Simulation summary

Q: What does r²SCAN give for Bi$_{3}$YO$_{6}$ (Pa$\bar{3}$, #205)?
A: The net spin moment is 0.00 μ_B/atom.

Q: What does r2SCAN+rVV10 give for Sn$_{6}$In$_{5}$ (C2/m, #12)?
A: The density is 7.11 g/cm^3, the formation energy with respect to competing phases is 67 meV per atom, the energy of cohesion is 3.03 eV atom⁻¹ and the total DOS at the Fermi energy is 0.40 per eV per atom.

Task: estimate the r²SCAN result for the (101) AgPdCa$_{2}$ surface (P4/mmm, #123) (remark: perhaps lowered by a distortion).
Answer: E$_{surf}$ 0.79 J m⁻²

Q: What does r²SCAN give for Ag$_{2}$GeTeS$_{2}$ (Imm2, #44)?
A: The density is 5.26 g/cm^3, the formation energy with respect to competing phases is 25 meV per atom and the energy of cohesion is 3.19 eV atom⁻¹.

Task: estimate the r²SCAN result for TaTiLuO$_{6}$ (P2$_{1}$/c, #14).
Answer: rigidity modulus 98 GPa and Young's modulus 251 GPa

Q: What does the study of doping limits (r2SCAN, against HSE06's band edges) give for Y2(CN2)3 (R-3c)?
A: The n-type doping limit below the CBM is 0.56 eV and the p-type Fermi-level pinning energy above the valence-band maximum is 2.09 eV.

Q: What does r²SCAN give for Sn$_{2}$RuLu$_{2}$ (Pbam, #55)?
A: The bulk elastic modulus is 93 GPa.

Q: What does B3LYP give for Pb7PdZr8O24 (Cm)?
A: The density is 7.40 g/cm^3 and the formation energy with respect to competing phases is 96 meV per atom.

Task: estimate the HSE result for ZnSnF$_{6}$ (zinc hexafluorostannate) (R$\bar{3}$, #148).
Answer: theoretical electronic band gap 6.40 eV

Task: estimate the r²SCAN result for Sm3Ni6Sb5 (Pmmn).
Answer: mean atomic volume 19.1 Å³/atom

Task: estimate the GGA-PBEsol result for Ta$_{3}$B$_{2}$ (P4/mbm, #127).
Answer: net spin moment 0.00 μ_B/atom

Q: What does r²SCAN give for Hg$_{17}$Mg$_{18}$PbS$_{36}$ (C2, #5)?
A: The enthalpy of formation is -0.92 eV atom⁻¹.

Q: What does r²SCAN give for La$_{2}$O$_{2}$(CO$_{3}$) (lanthanum oxycarbonate) (Ama2, #40)?
A: The enthalpy of formation is -3.03 eV atom⁻¹.

Q: What does r²SCAN give for Co$_{4}$Fe$_{5}$Ge (C2/m, #12) (remark: 48% if the elements aren't told apart)?
A: The percentage area of the main crystallographic form in the equilibrium habit is 20 %.

Task: estimate the r2SCAN, with faces that a learned potential relaxed and DFT didn't result for Co$_{5}$Mn$_{2}$SiB$_{2}$ (P4/mbm, #127) (face: (3 1 1)).
Answer: formation energy of a 5 nm nanoparticle from MLIP-relaxed slabs (no DFT relaxation) -0.138 eV atom⁻¹

Q: What does r²SCAN give for the (100) zircon-type calcium chromate surface (NM calculation)?
A: The E$_{surf}$ is 0.37 J m⁻².

Q: What does r²SCAN give for the (100) orthorhombic lanthanum yttrium oxide surface?
A: The E$_{surf}$ is 1.11 J m⁻².

Q: What does GGA-PBEsol give for the (131) Nb$_{2}$Ti surface (Cmcm, #63)?
A: The E$_{surf}$ is 2.14 J m⁻².

Q: What does r²SCAN give for MnTa$_{2}$ (I4/mmm, #139)?
A: The enthalpy of formation is -0.07 eV atom⁻¹.

Q: What does r2SCAN+rVV10 give for InRhSc (P$\bar{6}$2m, #189)?
A: The average surface energy of the equilibrium crystal shape is 1.54 J m⁻², the flatness of the equilibrium crystal shape is 1.17, the elongation of the crystal's equilibrium form is 1, the sphericity of the Wulff shape is 0.96 and the energy of formation of a 5 nm nanocrystal is -0.541 eV atom⁻¹.

Task: estimate the r²SCAN result for the (120) WBaTeO$_{5}$F$_{2}$ surface (P2$_{1}$/c, #14) (remark: perhaps lowered by a distortion).
Answer: E$_{surf}$ 0.56 J m⁻²

Q: What does r²SCAN give for TiMoB2 (Amm2)?
A: The elongation of the crystal's equilibrium form is 1.01, the flatness of the equilibrium crystal shape is 1.07, the percentage area of the main crystallographic form in the equilibrium habit is 48 %, the average surface energy of the equilibrium crystal shape is 3.411 J m⁻², the energy of formation of a 5 nm nanocrystal is -0.584 eV atom⁻¹ and the sphericity of the Wulff shape is 0.94.

Task: estimate the r²SCAN result for Be$_{2}$PtCo (Fm$\bar{3}$m, #225).
Answer: net spin moment 0.00 μ_B/atom

Q: What does r²SCAN give for In$_{8}$Y$_{7}$GeTe$_{16}$ (R$\bar{3}$m, #166)?
A: The rigidity modulus is 21 GPa and the Young's modulus is 53 GPa.